DFT-r2SCAN run on rhombohedral Ba₂InPd₆Sb (R3̄m) finished: field gradient Vzz (Ba) = -4.01 ×10²¹ V/m², field gradient's asymmetry (Ba) = 0.00, quadrupole coupling size (Ba) = 22.9 MHz, highest NQR line (Ba) = 11.4 MHz, field gradient Vzz (Pd) = -9.65 ×10²¹ V/m², field gradient's asymmetry (Pd) = 0.89
r²SCAN+rVV10 run on monoclinic Cl₄KLiPb (P2₁/m) finished: field gradient Vzz (K) = -1.02 ×10²¹ V/m², field gradient's asymmetry (K) = 0.59, quadrupole coupling size (K) = 1.49 MHz, highest NQR line (K) = 0.788 MHz, field gradient Vzz (Li) = -0.027 ×10²¹ V/m², field gradient's asymmetry (Li) = 0.51
r²SCAN+rVV10 run on KCaAsCl6 (P312) finished: field gradient Vzz (K) = -0.30 ×10²¹ V/m², field gradient's asymmetry (K) = 0.00, quadrupole coupling size (K) = 0.434 MHz, highest NQR line (K) = 0.217 MHz, field gradient Vzz (Ca) = 0.96 ×10²¹ V/m², field gradient's asymmetry (Ca) = 0.00
DFT-r2SCAN run on orthorhombic FeGa₂Sc (Pnma) finished: field gradient Vzz (Sc) = 1.38 ×10²¹ V/m², field gradient's asymmetry (Sc) = 0.92, quadrupole coupling size (Sc) = 7.34 MHz, highest NQR line (Sc) = 1.43 MHz, field gradient Vzz (Fe) = 1.33 ×10²¹ V/m², field gradient's asymmetry (Fe) = 0.11
DFT-r2SCAN run on Mg3Rh2PtZn3 (P-62m) finished: field gradient Vzz (Zn) = -5.06 ×10²¹ V/m², field gradient's asymmetry (Zn) = 0.30, quadrupole coupling size (Zn) = 14.9 MHz, highest NQR line (Zn) = 4.40 MHz
r²SCAN+rVV10 run on monoclinic BiCl₆Cs₂Tl (P2₁/c) finished: field gradient Vzz (Bi) = 1.70 ×10²¹ V/m², field gradient's asymmetry (Bi) = 0.38, quadrupole coupling size (Bi) = 17.4 MHz, highest NQR line (Bi) = 2.86 MHz
DFT-r2SCAN run on orthorhombic N₁₄P₈Sr (Cmcm) finished: field gradient Vzz (Sr) = -3.68 ×10²¹ V/m², field gradient's asymmetry (Sr) = 0.03, quadrupole coupling size (Sr) = 27.1 MHz, highest NQR line (Sr) = 4.52 MHz
DFT-r2SCAN run on hexagonal B₂BaLaPt₈ (P6/mmm) finished: field gradient Vzz (Ba) = 17.2 ×10²¹ V/m², field gradient's asymmetry (Ba) = 0.00, quadrupole coupling size (Ba) = 98.3 MHz, highest NQR line (Ba) = 49.2 MHz, field gradient Vzz (La) = 18.3 ×10²¹ V/m², field gradient's asymmetry (La) = 0.00